Computed values

formula & space group & system & functional & remark & equilibrium activation energy of diffusion by vacancies, from its most stable site [eV] \\
\hline
Cu & Fm-3m & dissolved Si & RPBE on r2SCAN geometries & the same calculation in r2SCAN missed its lab check on differences between solutes & 1.49 \\
Mo (molybdenum) & Im$\bar{3}$m & titanium impurity atoms dissolved & RPBE on r2SCAN geometries & the same calculation in r2SCAN missed its lab check on differences between solutes & 4.11 \\